Q: What does DFT-r2SCAN give for an O atom (bonded to 1 In and 2 Ga; to 1 In, 2 Ga and 1 Zn without the defect; 1.79 Å from the defect) at interstitial H (charge +1; as a hydroxyl; nearest metals Zn at 2.3 Å, Zn at 2.4 Å, Ga at 2.8 Å, Zn at 3.1 Å and Ga at 3.2 Å) in amorphous multicomponent oxide with In, Ga and Zn cations in a mole ratio of 1:1:2 (remark: not checked against measurements; a learned potential made the glass; without the cell's charged background, about 0.2 eV higher per unit of positive charge; with the core hole its sign may differ)?
A: The initial-state O 1s binding-energy shift (relative to its element's mean in the defect-free film) is -0.06 eV and the initial-state O 1s binding-energy shift (relative to the same atom without the defect) is -0.26 eV.

Q: What does r2SCAN+rVV10//rev-vdW-DF2 give for O* on Ru(10-15) precovered with 1.8 PhEt/nm² (1.69 nm² cell, PhEt: ethylbenzene) (remark: the same calculation in rev-vdW-DF2 missed its lab check on clean surfaces; the clean surface's cell may differ in width)?
A: The change in adsorption energy from the clean surface (positive if weaker) is -0.07 eV.

Task: estimate the harmonic transition-state theory on rev-vdW-DF2 result for the dissociation of adsorbed HCOOH to adsorbed HCO and OH on the Ir(211) surface with CH2CHCH2 preadsorbed at a coverage of 1.8 nm⁻² (lateral cell area: 1.09 nm²) (remark: this method missed its lab check on clean surfaces' barriers).
Answer: log10 of the forward rate constant in s⁻¹ (200 °C) 7.3, log10 of the forward rate constant in s⁻¹ (300 °C) 8.2, log10 of the forward rate constant in s⁻¹ (400 °C) 8.8 and log10 of the backward rate constant in s⁻¹ (300 °C, per site at unit coverages) 1.3

Q: What does DFT-r2SCAN give for hexagonal AuSn (space group P63/mmc, no. 194) (NiAs-type, (0001)[2-1-10] shear, other stress components relaxed) (remark: past the first instability in r2SCAN)?
A: The stiffness of the softest long-wavelength acoustic wave (at 17.5% shear strain) is -17.7 GPa and the stiffness of the softest long-wavelength acoustic wave (at 21% shear strain) is -72.5 GPa.

Task: estimate the HSE06 on r2SCAN geometries result for an O atom (bonded to 1 In and 3 Zn; 2.92 Å from the defect) at an O vacancy holding one H (charge -1; as H on metal; the missing O was bonded to 1 In and 3 Zn; nearest metals Zn at 2.2 Å, Zn at 2.2 Å, Zn at 2.2 Å, In at 2.3 Å and Zn at 2.7 Å) in amorphous In-Zn oxide (In:Zn = 1:1) (remark: such values missed their lab check; a learned potential made the glass; it may ionize in a larger cell; metals trap two of the electrons, and in HSE06 such forms are almost never as stable as charge +1).
Answer: quadrupole coupling C_Q of ¹⁷O -1.80 MHz

Task: estimate the DFT-r2SCAN result for an O atom (bonded to 1 In and 2 Ga; 3.67 Å from the defect) at interstitial H (charge -1; as a hydroxyl; nearest metals Ga at 2.3 Å, Ga at 2.7 Å, Ga at 2.7 Å, Ga at 2.7 Å and In at 2.8 Å) in amorphous In-Ga-O with In:Ga = 1:5 (remark: such values missed their lab check; a learned potential made the glass; metals trap two of the electrons, and in HSE06 such forms are almost never as stable as charge +1; includes a lasting rearrangement of the glass).
Answer: quadrupole coupling C_Q of ¹⁷O 4.32 MHz and field-gradient asymmetry η 0.72

Task: estimate the harmonic transition-state theory on optB88-vdW//rev-vdW-DF2 result for the reaction Rh(CH2CHCH2)3* → Rh(CH2CHCH2)2(CH2CHCH)* + H* on Rh(111) precovered with 10.2 O per nm² (1.57 nm² cell) (remark: the same calculation in rev-vdW-DF2 missed its lab check on clean surfaces' barriers; any barrier to entering the layer is left out; may be too fast, as any rise to the separated fragments isn't counted).
Answer: log10 of the reaction probability per collision from the gas (300 °C, if the layer doesn't block it) 0.0

Q: What does r2SCAN on r2SCAN+rVV10 geometries give for a free-standing (101) film of 8 cation layers cut from polar orthorhombic (Pca21) Hf0.5Zr0.5O2 (polar axis c, Hf and Zr in alternate planes, with 2 H2O taken up on each face and 1 × (H⁺ taken off on the positive face and H⁺ added on the negative face) per 37 Å² cell) (remark: not checked against measurements; the bare film is only metastable)?
A: The energy change from the bare film (per cell, taking up H2O, negative if favorable) is -7.943 eV.